Calculated properties

* polar Pca2₁ ZrO2 containing Al on 6.25% of cation sites together with compensating O-site vacancies on 1.56% of O sites, zero stress, one Zr30Al2O63 special quasirandom structure (SQS): HSE06 on r2SCAN+rVV10 geometries (remark: not checked against measurements) computed Eg (counting any defect levels) 5.16 eV
* polar orthorhombic (Pca21) HfO2 with Y on 6.25% of the cation sites and Nb on 6.25% of the cation sites, stress-free, one quasi-random Hf28Y2Nb2O64 cell, uniform polarization reversal with oxygen crossing the cation planes, through Pbcm: HSE06 on r2SCAN+rVV10 geometries computed Eg (at the transition state) 4.72 eV
* (Al, Sb) co-doped rutile TiO2 with 1 Al and 1 Sb on Ti sites in 16 formula units, lowest arrangement found, stress-free, space group Fmm2: DD-PBE0 on r2SCAN+rVV10 geometries (remark: not checked against measurements) computed Eg 3.04 eV
* wurtzite-type AlN with zinc substituted on 8.33% and zirconium on 8.33% of the cation sites, zero stress, one Al40Zn4Zr4N48 special quasirandom structure (SQS): HSE06 on r2SCAN+rVV10 geometries (remark: this method missed its lab check) computed Eg (counting any defect levels) 3.53 eV
* Ge-doped m-Hf0.5Zr0.5O2 (P21/c), 6.25 cat% Ge, film constrained in plane to the (001) net of the polar phase, biaxially strained by +2%, own lowest-energy orientation, alloy modeled by one Hf15Zr15Ge2O64 SQS: HSE06 on r2SCAN+rVV10 geometries (remark: not checked against measurements) computed Eg (counting any defect levels) 5.31 eV
* anatase TiO2 with 1 Ti replaced by Zr in a supercell of 8 formula units, (101) epilayer, biaxial strain -2%, SG Cm: DFT-PBEsol (remark: not checked against measurements) computed Eg 2.23 eV
* 5L-WSe2 in the AbA BcB AbA CaC AcA configuration, site letters run upward through the stack, cations lowercase and anions uppercase: rev-vdW-DF2 with spin-orbit coupling (remark: not checked against measurements) computed Eg 0.90 eV
* antipolar Pbca phase of Hf0.5Zr0.5O2 with 12.5% of the cations replaced by Y, another 6.25% by Ce and 3.12% of the O atoms removed for charge compensation, zero stress, one Hf13Zr13Y4Ce2O62 special quasirandom structure (SQS): HSE06 on r2SCAN+rVV10 geometries (remark: not checked against measurements) computed Eg (counting any defect levels) 3.30 eV
* single-layer α-In2Se3, relaxed from an initially polar configuration at a biaxial strain of +4%, lower cations in fourfold and upper cations in sixfold coordination: PBEsol with spin-orbit coupling (remark: not checked against measurements) computed Eg 0.62 eV
* 4-layer MoSe2 nanosheet with AbA–BcB–AbA–BcB interlayer registry, site letters run upward through the stack, cations lowercase and anions uppercase: HSE06 on r2SCAN+rVV10 geometries (remark: not checked against measurements) computed Eg 1.55 eV
* monoclinic (P21/c) ZrO2, stress-free: HSE06 on r2SCAN+rVV10 geometries computed Eg 5.22 eV
* Ti-doped m-ZrO2 (P21/c), 6.25 cat% Ti, zero stress, one Zr30Ti2O64 special quasirandom structure (SQS): DFT-HSE06 (remark: not checked against measurements) computed Eg (counting any defect levels) 4.75 eV
* R3c LiTaO3 with a 180° domain wall on (11-20), Y DW, biaxial strain ⊥ Ps: +1%: r2SCAN+rVV10 (remark: not checked against measurements) computed Eg (of a single domain, on the supercell's k-mesh) 4.38 eV, computed Eg (with the walls, on the supercell's k-mesh) 4.06 eV, ΔE_VBM relative to a single domain 0.05 eV, conduction band edge relative to a single domain's -0.27 eV
* Pca21-phase ZrO2 with tin on 6.25% of its cation sites and charge-uncompensated vacancies on 1.56% of its O sites, no applied stress, one quasirandom Zr30Sn2O63 supercell, single-domain homogeneous reversal by way of the T phase (P4_2/nmc): HSE06 on r2SCAN+rVV10 geometries computed Eg (at the transition state) 3.69 eV
* KNbO3 (perovskite), (001) film at +3% biaxial strain, space group Amm2: G0W0@PBEsol on r2SCAN+rVV10 geometries (remark: not checked against measurements) computed Eg 4.10 eV
* 5-layer stack of WS2 in AbA BaB AcA CaC AcA stacking, site letters run upward through the stack, cations lowercase and anions uppercase: r2SCAN+rVV10 (remark: not checked against measurements) computed Eg 1.23 eV
* ZrO2, tetragonal, S.G. P42/nmc, cation sites 3.12% Al and 3.12% Ta, zero stress, one Zr30AlTaO64 special quasirandom structure (SQS): DFT-HSE06 (remark: not checked against measurements) computed Eg (counting any defect levels) 5.70 eV
* MgO:Be (rock salt, 1 Be_Mg in 16 f.u.), monoclinic Cm structure, constrained to the NbN lattice in the (111) film plane: DFT (LDA) (remark: not checked against measurements) computed Eg 3.86 eV
* antipolar orthorhombic (Pbca) ZrO2 with Sc on 6.25% of the cation sites and F on 3.12% of the anion sites, stress-free, one quasi-random Zr30Sc2O62F2 cell: DFT-PBEsol (remark: not checked against measurements) computed Eg (counting any defect levels) 3.80 eV
* tetragonal (P42/nmc) phase of HfO2 doped with Mg on 3.12% of cation sites, with 1.56% of the O sites vacant for charge compensation, film constrained in plane to the (001) net of the polar phase, biaxially strained by 0%, own lowest-energy orientation, alloy modeled by one Hf31MgO63 SQS: HSE06 on r2SCAN+rVV10 geometries (remark: not checked against measurements; the tetragonal cell is distorted, and is tetragonal only on average; the atoms moved further after the cell was relaxed, which leaves some stress) computed Eg (counting any defect levels) 5.90 eV
* ZrO2 in the polar orthorhombic Pca2_1 structure with Ca replacing 3.12% of the cations and O vacancies on 1.56% (compensating) and 1.56% (uncompensated) of the O sites, zero stress, one Zr31CaO62 special quasirandom structure (SQS): DFT-r2SCAN (remark: not checked against measurements) computed Eg (counting any defect levels) 1.65 eV
* Al,Ta-codoped polar orthorhombic ZrO2 (Pca2₁) with 6.25% Al and 6.25% Ta on the cation sites, no applied stress, one quasirandom Zr28Al2Ta2O64 supercell, single-domain homogeneous reversal by way of the T phase (P4_2/nmc): HSE06 on r2SCAN+rVV10 geometries computed Eg (at the transition state) 5.42 eV
* Pca2₁ HfO2, (001)-oriented film, +3% biaxial strain: HSE06 on r2SCAN+rVV10 geometries (remark: not checked against measurements) computed Eg 6.18 eV
* perovskite GdScO3, (001) film at +3% biaxial strain, space group Cc: DD-PBE0 on r2SCAN+rVV10 geometries (remark: not checked against measurements; 4f levels left out) computed Eg 6.33 eV